Simulation summary

[PBEsol+D3(BJ)] C3Ge2Si [P3m1]: calculated lowest direct band-gap energy E_dir = 3.152 eV
[DFT-r2SCAN] Au5Pt3 [P4/mmm] (remark: without LO-TO splitting): maximum zone-center phonon frequency (no LO-TO splitting) = 164 cm⁻¹
[DFT-r2SCAN] CdMgSe2 [P-4m2], ε_biax = -1.5% in the (100) plane: frequency of the lowest Γ-point optical mode (negative values denote imaginary frequencies) = 39.03 cm⁻¹, average ε_∞ = 5.209, directionally averaged long-wavelength refractive index = 2.282
[DFT (LDA)] Ir4Zr3HfCa2 [C222] (remark: doubtful: it includes the strain energy of another functional's geometry): ΔH_f = -0.7 eV per atom
[DFT-HSE06] B4PAsSb2 [R3m], +0.5% uniaxial strain along [11-20]: calculated lowest direct band-gap energy E_dir = 1.964 eV, strain energy = 0.323 meV/atom, longitudinal stress in uniaxial tension (+) or compression (−) = 1.343 GPa
[DFT (LDA)] SnV [P213]: ΔH_f = 0.0 eV per atom
[MACE-MPA-0 (machine-learned potential)] Cd2Ba2P2O [I4/mmm], in the Ba2Sr2P2O lattice (remark: without LO-TO splitting): maximum zone-center phonon frequency (no LO-TO splitting) = 282 cm⁻¹
[DFT-HSE06] Ga2Li2ScCa [P-3m1], ε_biax = +4.5% in the (0001) plane: calculated band gap = 0.0 eV